| Crystal | Symmetry | Case | Theory | Remark | Result |
|---|---|---|---|---|---|
| tetragonal polymorph of Hf₀.₅Zr₀.₅O₂ (P42/nmc) with 3.12% of its cation sites taken by La and 3.12% by P | - | stress-free, Hf₁₅Zr₁₅LaPO₆₄ SQS supercell, one configuration | r²SCAN+rVV10 | the tetragonal cell is distorted, and is tetragonal only on average | density 8.079 g/cm³; effective polar phonon frequency 213 cm-1 |
| tetragonal germanium(IV) oxide | - | vanadium-on-germanium substitution, ground-state configuration in each charge state | DD-r²SCAN | not checked against measurements | transition level above valence band (+1/0) 1.06 eV; pressure coefficient of the transition level's height above the valence band (+1/0) 2 meV/GPa; pressure coefficient of the transition level's depth below the conduction band (+1/0) 50 meV/GPa |
| zinc-blende ZnSe | F4̄3m | Ti_Zn, overall spin moment 1 μB when the defect charge is +1, 2 μB when it is 0 | HSE | - | mass-weighted displacement ΔQ between the charge states (+1/0) 2.14 amu^½ Å; largest displacement of an atom between the charge states (+1/0) 0.08 Å |
| a-InGaO (In:Ga = 1:1) | - | O atom (bonded to 2 In and 2 Ga; 3.32 Å from the defect) at an O vacancy holding one H (charge +1; as H on metal; the missing O was bonded to 1 In and 2 Ga; nearest metals Ga at 1.6 Å, In at 2.1 Å, Ga at 2.1 Å, In at 3.5 Å and Ga at 3.7 Å) | r²SCAN | such values missed their lab check; a learned potential made the glass; the sign means little, as η is near 1 | quadrupole coupling C_Q of ¹⁷O 2.47 MHz; field-gradient asymmetry η 0.98 |
| added fluorine atom in amorphous Ta₅₀C₂₅N₂₅ | - | averaged over supercells, no ZPE correction | r²SCAN | not checked against measurements; a site's energy may be too low, if the glass itself settled; a most stable site has a host atom moved to another place, and a lower one may have been missed; an unconverged hop may be higher; the glass itself settled at a site, which makes this unsure; for H in metallic glasses such barriers are mostly above the measured ones; a learned potential made the glass | activation energy of diffusion 2.76 eV |
| a-In–Ga–Zn–O with cation ratio In:Ga:Zn = 3:1:1 | - | nearest metal to an H on metal at an O vacancy holding one H (charge -1; with two electrons trapped on metals) | r²SCAN ΔSCF | not checked against measurements; a learned potential made the glass; without the cell's charged background, about 0.2 eV higher per unit of positive charge; most sites may ionize in a larger cell; some sites include a lasting rearrangement of the glass; most sites are probably less stable than at charge +1 | core-level Ga 2p binding-energy shift (relative to its element's mean in the defect-free film, mean over 5 sites where that is Ga) -0.23 eV; core-level Ga 2p binding-energy shift (relative to its element's mean in the defect-free film, lowest of 5 sites where that is Ga) -0.61 eV; core-level Ga 2p binding-energy shift (relative to its element's mean in the defect-free film, highest of 5 sites where that is Ga) 0.10 eV; core-level In 3d binding-energy shift (relative to its element's mean in the defect-free film, mean over 11 sites where that is In) -0.02 eV; core-level In 3d binding-energy shift (relative to its element's mean in the defect-free film, lowest of 11 sites where that is In) -0.28 eV; core-level In 3d binding-energy shift (relative to its element's mean in the defect-free film, highest of 11 sites where that is In) 0.30 eV |
| adsorbed CH₃CH(CH₃)OH on the rhodium (111) surface already bearing 1.9 methylcyclopentadienyl groups per square nanometer | - | lateral cell area: 1.57 nm² | r²SCAN+rVV10//rev-vdW-DF2 | the same calculation in rev-vdW-DF2 missed its lab check on clean surfaces; the slab's lower magnetic state isn't used; the clean surface's cell may differ in width; it binds differently on the clean surface | change in adsorption energy from the clean surface (positive if weaker) 0.18 eV |
| H-terminated Ge(110) (one H per surface Ge atom) | - | etch step (*Ge)(*GeH)2Ge• + BCl3(g) → (*Ge)(*GeH)2GeCl + BCl2(g) (the dangling bond taking Cl from BCl3), 1.36 nm² slab model | r²SCAN+rVV10 | - | zero-point correction to the activation barrier (from the adsorbed state) -0.04 eV; zero-point correction to the transition-state energy (relative to the separated reactants) -0.03 eV; zero-point correction to the adsorption energy before reaction 0.01 eV; zero-point correction to the reaction energy (from the separated reactants to the separated products) -0.05 eV |
| zirconium(IV) silicate | I4₁/amd | V_Zr, overall spin moment 0 μB when the defect charge is -2, 1 μB when it is -3 | DD-r²SCAN + one-dimensional multiphonon theory with HSE06 coupling | a lower electronic state was found; one charge is never the lowest (negative U); the carrier changes its orbital on the way; one vibration describes it poorly; near or past the s-wave limit, so it only shows fast capture; such values missed their lab check badly, and real capture can be far faster | direct multiphonon capture cross-section at 300 K (hole capture at charge -3) 1.6e-13 cm² |
| an extra W atom in amorphous Zr2Al2O7 | - | mean over cells' lowest sites | r²SCAN+rVV10 on r²SCAN geometries | not checked against measurements; a learned potential made the glass | transition level above valence band (+6/+5) 1.84 eV; transition level above valence band (+5/+4) 2.17 eV; transition level above valence band (+4/+3) 2.35 eV; transition level above valence band (+3/+2) 2.57 eV; transition level above valence band (+2/+1) 3.03 eV |
| gaseous Hf(NH2)(NMe2)2 | - | name: amidobis(dimethylamido)hafnium | binary-encounter-Bethe (BEB) theory on G0W0 levels//ωB97X-D3(BJ) | not checked against measurements | peak total electron-impact ionization cross section 26.4 Å²; electron energy at the peak of the ionization cross section 70 eV |
| Mo substituting for Ni at the coincidence interface of NiAl(110) with Ru(0001) | - | one solute atom per 0.93 nm², matched at 8:15 surface cells, rotated by 30°, Ru strained by -0.2% and -2.2% | GGA-PBEsol | not checked against measurements; an idealized interface, with no sites tried inside the Ru | segregation energy from a substitutional site in bulk NiAl (negative if bound) (most stable site) -0.69 eV |
| ordered Hf₀.₅Zr₀.₅O₂ | Pc | (Ti_Hf + Hᵢ) complex, polar orthorhombic phase, Hf and Zr in alternate (001) planes, charge +1, atom: Hf with 7 O at 2.02 to 2.29 Å, 2.7 Å from the defect | PBEsol ΔSCF on r²SCAN geometries | such values missed their lab check, which had only other elements; the frozen core may make Hf's shifts 10 to 20% too large | core-level Hf 4f binding-energy shift (relative to the perfect crystal) 0.20 eV |
| zinc-blende gallium monoarsenide | - | (N_As + Hᵢ) complex, charge 0, spin 1/2, about C3v symmetry, nucleus: Ga with 1 H at 2.19 Å and 3 As at 2.43 Å, with the most spin | r²SCAN on HSE06 geometries | the isotropic part lacks core polarization; in a test radical the isotropic part was over 25% off the all-electron value | isotropic ⁶⁹Ga hyperfine coupling a 1162 MHz; axial ⁶⁹Ga hyperfine coupling b (A∥ = a + 2b) 100 MHz |
| 2H-aluminium nitride | - | Pd_Al, overall spin moment 2 μB when the defect charge is +1, 3 μB when it is 0 | r²SCAN | such barriers missed their lab check, and real ones can be far lower | classical capture barrier from the configuration-coordinate curves (hole capture at charge 0) 0.03 eV; Marcus capture barrier (hole capture at charge 0) 0.01 eV |
| aqueous species TaOF₂(OH)₂(H₂O)⁻ | - | six-coordinate, distorted octahedral, singlet spin state | ωB97M-V/SMD//B3LYP-D4 with no outer waters | - | HOMO energy -10.579 eV; LUMO energy (may be a diffuse state) 0.824 eV; continuum solvation energy -342.7 kJ/mol; dipole moment (about the center of mass) 9.79 D |
| the reaction Co(CO)3(NO)* → Co(CO)3* + NO* on Si-terminated CoSi2(111) precovered with 5.4 CH3 per nm² | - | 1.12 nm² cell | optB88-vdW//rev-vdW-DF2 | the same calculation in rev-vdW-DF2 missed its lab check on clean surfaces' barriers; the surface itself rearranges; the clean surface's value is doubtful; it binds differently on the clean surface | energy of the transition state less that on the clean surface, both relative to the gas -0.69 eV |
| the reactant complex of the gas-phase protolysis W(NH2)3F3 + NH3 → W(NH2)4F2 + HF | - | singlet | PW6B95-D3(BJ)//ωB97X-D3(BJ) | not checked against measurements | enthalpy at 298 K relative to the separated reactants -26.1 kJ/mol |
| rhodium monosilicide | Pnma | Arᵢ, alternative low-energy site, Ar kicks out a host Si atom and occupies its site, coordinated by 6 Rh and 1 Si, 0.51 Å from the nearest ideal Si position, with host Si displaced off-lattice | RPBE on rescaled r²SCAN geometries | not checked against measurements; the small cell strains the interstitial, raising its energy | relative energy (above r2SCAN's most stable site, which has Ar next to 4 Rh and 3 Si, host Si displaced off the lattice sites; without zero-point energy) 0.22 eV |
| amorphous In₂O₃ | - | O atom (bonded to 3 In; 3.13 Å from the defect) at interstitial H (charge +1; as a hydroxyl; nearest metals In at 2.6 Å, In at 2.7 Å, In at 3.1 Å, In at 3.3 Å and In at 3.4 Å) | r²SCAN | such values missed their lab check; a learned potential made the glass; includes a lasting rearrangement of the glass | quadrupole coupling C_Q of ¹⁷O 3.74 MHz; field-gradient asymmetry η 0.65 |
| niobium disilicide | P6₂22 | Pᵢ diffusion, phosphorus substitutes for and ejects a lattice silicon atom during migration, within the (001) plane, where diffusion is slowest | PBEsol + harmonic transition-state theory on rescaled r²SCAN geometries and vibrations | not checked against measurements; one saddle of the network is mostly a move of host atoms, with an assumed prefactor; most of the impurity would be trapped at vacancies, so a measured diffusivity would be lower | log10 of the diffusivity in m²/s (100 °C) -16.0; log10 of the diffusivity in m²/s (400 °C) -11.7; log10 of the diffusivity in m²/s (800 °C) -9.7; activation energy of diffusion (Arrhenius slope at 400 °C) 0.71 eV; log10 of the diffusion prefactor D0 in m²/s (400 °C) -6.4 |
| the reaction H2* → 2 H* on Ru(0001) precovered with 11.8 F per nm² | - | 1.02 nm² cell | optB88-vdW//rev-vdW-DF2 | not checked against measurements | reaction energy (each species adsorbed separately) 0.12 eV |
| monoclinic hafnium(IV) oxide | P2₁/c | (Ba_Hf + Cuᵢ) complex, charge -3, atom: Cu with 3 O at 1.94 to 2.47 Å and 4 Hf at 2.57 to 2.78 Å, part of the defect | r²SCAN ΔSCF | such values missed their lab check, which had only other elements | core-level Cu 2p binding-energy shift (relative to Cu on Hf's site at charge -3) 2.10 eV; initial-state part of the Cu 2p shift (relative to Cu on Hf's site at charge -3) 2.84 eV; final-state (screening) part of the Cu 2p shift (relative to Cu on Hf's site at charge -3) -0.74 eV |
| gas-phase dissociative ionization e⁻ + Al(NMe2)2 → Al(NMe2) + NMe2⁺ (rearranged) + 2 e⁻ | - | - | CCSD(T)//ωB97X-D3(BJ) | not checked against measurements | thermochemical threshold energy at 0 K 7.75 eV |